- Se2S [C2]: r²SCAN+rVV10 elastic constant C44 16.4 GPa, elastic constant C55 20.6 GPa, elastic constant C66 5.1 GPa, elastic constant C15 -9.8 GPa, elastic constant C25 7.6 GPa, elastic constant C35 0.8 GPa
- Sr2Sn(Se4)(OH)6·6H2O [P-1, no. 2]: r²SCAN+rVV10 elastic constant C11 60.8 GPa, elastic constant C12 30.3 GPa, elastic constant C13 18.6 GPa, elastic constant C22 63.4 GPa, elastic constant C23 13.5 GPa, elastic constant C33 65.4 GPa
- Se16 Ti45 [C2/m, no. 12]: r2SCAN elastic constant C46 4.6 GPa
- Ga1 Ir5 Ti4 [P4/mmm, no. 123]: r2SCAN elastic constant C11 426 GPa, elastic constant C12 129 GPa, elastic constant C13 184 GPa, elastic constant C33 356 GPa, elastic constant C44 93.0 GPa, elastic constant C66 76.6 GPa
- F6 Ni1 Sn1 [R-3, no. 148]: r²SCAN+U elastic constant C15 -2.1 GPa
- K3NaW2O8 [C2/c]: r2SCAN elastic constant C11 44.8 GPa, elastic constant C12 26.0 GPa, elastic constant C13 8.6 GPa, elastic constant C22 57.6 GPa, elastic constant C23 15.5 GPa, elastic constant C33 80.6 GPa
- Mn2CuGe2 [Pmma]: r2SCAN elastic constant C11 200 GPa, elastic constant C12 54.0 GPa, elastic constant C13 25.5 GPa, elastic constant C22 201 GPa, elastic constant C23 54.8 GPa, elastic constant C33 201 GPa
- Mg1 Mn6 O12 [Cc, no. 9]: r²SCAN+U elastic constant C44 101 GPa, elastic constant C55 82.6 GPa, elastic constant C66 65.4 GPa, elastic constant C15 31.4 GPa, elastic constant C25 12.7 GPa, elastic constant C35 59.0 GPa
- Y6C2PSe3 [C2/m]: r2SCAN elastic constant C11 198 GPa, elastic constant C12 37.1 GPa, elastic constant C13 48.7 GPa, elastic constant C22 184 GPa, elastic constant C23 67.0 GPa, elastic constant C33 172 GPa
- ZnFe3(P2O7)2 [P21/c]: r²SCAN+U elastic constant C44 59.0 GPa, elastic constant C55 29.1 GPa, elastic constant C66 46.9 GPa, elastic constant C15 6.1 GPa, elastic constant C25 -16.8 GPa, elastic constant C35 -5.5 GPa
- Ca2 S1 Se1 [P4/mmm, no. 123]: r2SCAN elastic constant C11 106 GPa, elastic constant C12 40.6 GPa, elastic constant C13 21.7 GPa, elastic constant C33 126 GPa, elastic constant C44 32.6 GPa, elastic constant C66 51.8 GPa
- MgP2 [Pna21]: r2SCAN elastic constant C44 37.2 GPa, elastic constant C55 25.9 GPa, elastic constant C66 23.3 GPa
- Mg3 Se4 Sn1 [I-42m, no. 121]: r²SCAN+rVV10 (remark: elastically unstable) elastic constant C11 53.9 GPa, elastic constant C12 41.2 GPa, elastic constant C13 41.6 GPa, elastic constant C33 50.2 GPa, elastic constant C44 -12.4 GPa, elastic constant C66 3.2 GPa
- Ba2 Ga1 H1 O14 P4 [P-1, no. 2]: r2SCAN elastic constant C11 131 GPa, elastic constant C12 54.2 GPa, elastic constant C13 40.4 GPa, elastic constant C22 95.9 GPa, elastic constant C23 47.1 GPa, elastic constant C33 119 GPa
- C1 Co1 Ti3 [Cmcm, no. 63]: r2SCAN elastic constant C11 316 GPa, elastic constant C12 112 GPa, elastic constant C13 96.1 GPa, elastic constant C22 256 GPa, elastic constant C23 115 GPa, elastic constant C33 319 GPa
- Dy1 N3 O9 [P21/c, no. 14]: r²SCAN+rVV10 elastic constant C44 8.7 GPa, elastic constant C55 11.3 GPa, elastic constant C66 16.7 GPa, elastic constant C15 -4.6 GPa, elastic constant C25 -3.6 GPa, elastic constant C35 -6.1 GPa